{"formula": "molybdenum (Mo)", "sg": "Im-3m", "case": "Ta-O pair (Ta on Mo's site and interstitial O), 108-site supercell, 3.76 Å apart, sharing no host neighbours, O beside 4 Mo", "xc": "RPBE on rescaled r²SCAN geometries", "remark": "not checked against measurements", "binding energy (positive if they attract) [eV]": 0.042}
{"formula": "copper (Cu)", "sg": "Fm-3m", "case": "Co-Co pair (Co on Cu's site), 108-site supercell, 4.38 Å apart, on lattice sites 4.37 Å apart, sharing 2 host neighbours, parallel moments", "xc": "RPBE on rescaled r²SCAN geometries", "remark": "the same calculation in r2SCAN missed its lab check on indium's pairs in Cu and Ag", "binding energy (positive if they attract) [eV]": -0.008}
{"formula": "elemental ruthenium (Ru)", "sg": "P63/mmc", "case": "N-O pair (interstitial N and interstitial O), 96-site supercell, 2.48 Å apart, sharing 2 host neighbours, N beside 6 Ru, O beside 4 Ru", "xc": "RPBE on rescaled r²SCAN geometries", "remark": "not checked against measurements", "binding energy (positive if they attract) [eV]": -0.151}
{"formula": "aluminium (Al)", "sg": "Fm-3m", "case": "N-O pair (interstitial N and interstitial O), 108-site supercell, 3.24 Å apart, sharing no host neighbours, N beside 4 Al, O beside 4 Al", "xc": "PBEsol on rescaled r²SCAN geometries", "remark": "not checked against measurements; the interaction reaches far, so further shells and periodic images may matter", "binding energy (positive if they attract) [eV]": 0.071}